Computed values

At the dielectric-dependent range-separated hybrid r²SCAN level, a vacancy of Ge in unsupported monolayer GeS in the puckered phase (remark: such values missed their lab check) shows a (+/0) thermodynamic transition level above the valence band edge of 0.47 eV, a (+/0) thermodynamic transition level below the conduction band edge of 2.99 eV, a (+1/0) transition level referenced to vacuum of -5.67 eV, a (0/2-) thermodynamic transition level above the valence band edge of 2.10 eV, a (0/2-) thermodynamic transition level below the conduction band edge of 1.36 eV and a (0/-2) transition level referenced to vacuum of -4.05 eV. According to HSE06, B on Ge's site in α-GeTe (R3m) (remark: spin-orbit coupling matters here, and is left out; a charge may not be stable; this method missed its lab check) has a (0/-) thermodynamic transition level above the valence band edge of 0.69 eV and a (0/-) thermodynamic transition level below the conduction band edge of 0.03 eV. At the r²SCAN+rVV10 level, H2O adsorbed on GaAs(100)-(2×2), ending in As-S pairs (adsorbed as the whole molecule, 0.78 per square nanometre) shows a net atoms-in-molecules (Bader) charge on the adsorbate of -0.02 e and a change in vacuum level on adsorption of -0.34 eV. According to PBEsol, a single Ru adatom on one layer of pseudomorphic Pt on W(110) (remark: not checked against measurements; the added element's arrangement is assumed) has an adatom migration barrier for hopping in the most favorable direction of 0.644 eV. According to PBE0-D3(BJ)//ωB97X-D3(BJ), the gas-phase dissociative ionization e⁻ + BrF → Br⁺ + F + 2 e⁻ (remark: not checked against measurements) has a thermodynamic threshold energy at 0 K of 14.21 eV. According to HISS, substitutional osmium in C (Fd-3m) (overall spin moment 0 μB when the defect charge is 0, 1 μB when it is -1) (remark: such values missed their lab check) has an emission linewidth at 0 K for hole capture by the -1 charge state of 0.25 eV. At the PBEsol level, scandium-doped GaN, rocksalt phase, doping level 25% of cation sites (unstressed, disorder represented by a single Ga36Sc12N48 quasirandom cell) (remark: the same calculation in r2SCAN+rVV10 missed its lab check) shows a relative energy with respect to the wurtzite phase of 419.8 meV per formula unit. At the r²SCAN+rVV10 level, La-for-Zr substitution at the (010)-plane 180° ferroelectric domain wall in o-phase (Pca2_1) ZrO2 (Pbca-like wall, tetragonal mode reversed, polar layers in registry, charge state -1, defect at (0, 0, 0) in the nonpolar parent cell, one defect per 54 Å² of wall, wall motion with O passing through the cation plane) (remark: not checked against measurements; uncorrected for its images' field, which can attract the wall) shows an Ea for the wall step through the defect, easier direction of 0.646 eV, an activation energy of the single wall step that crosses the defect, taken in the harder direction of 0.730 eV, an overall energy barrier for the domain wall to pass the defect, easier direction of 0.742 eV and a largest overall uphill energy for the domain wall to get past the defect, harder of the two directions of 0.825 eV. According to transition-state theory on rev-vdW-DF2//r²SCAN+rVV10, the reaction HfCp2Cl2 → Hf(C5H5)2Cl* + Cl* (HfCp2Cl2 = dichlorobis(cyclopentadienyl)hafnium) on Cu2O(100) with 5.6 bridging OH/nm² (model of native copper oxide) (cell footprint 1.43 nm², gas pressure set to 10 Pa) (remark: this method missed its lab check on sticking probabilities; the product can fall back, so it assumes a further step that takes 1 s; with estimated vibrations) has a log10 of the net rate per site in s⁻¹ at 150 °C, ignoring competing reactions of -3.5, a log10 of the net rate per site in s⁻¹ at 250 °C, ignoring competing reactions of -5.7, a log10 of the net rate per site in s⁻¹ at 350 °C, ignoring competing reactions of -7.2 and a log10 of the net rate per site in s⁻¹ at 450 °C, ignoring competing reactions of -8.2. At the r²SCAN+rVV10//rev-vdW-DF2 level, SiH3Cl/Mo3Si(110) (Si-terminated) (remark: the same calculation in rev-vdW-DF2 missed its lab check) shows a ΔE_ads (negative for stable adsorption) of -1.69 eV and a formation energy referenced to gas-phase SiH4, HCl and H2 of -2.48 eV. At the harmonic transition-state theory on rev-vdW-DF2 level, scission of surface-bound Al(C2H5)I into surface-bound AlI and C2H5 on the Al/Sc termination of Al3Sc(111) (remark: this method missed its lab check on barriers) shows a log10 of the forward rate coefficient in s⁻¹ at 200 °C of 0.1, a log10 of the forward rate coefficient in s⁻¹ at 300 °C of 2.1, a log10 of the forward rate coefficient in s⁻¹ at 400 °C of 3.6 and a log₁₀(k_−1/s⁻¹), reverse step, per site with θ = 1 for each reacting adsorbate, T = 300 °C of 5.9. At the r2SCAN level, polar orthorhombic (Pca21) HfO2 with Nb on 12.5% of the cation sites and N on 6.25% of the anion sites (stress-free, one quasi-random Hf28Nb4O60N4 cell, lowest unconstrained path found for polarization reversal in 32 formula units) (remark: not checked against measurements) shows a ferroelectric switching barrier of 64.2 meV per formula unit.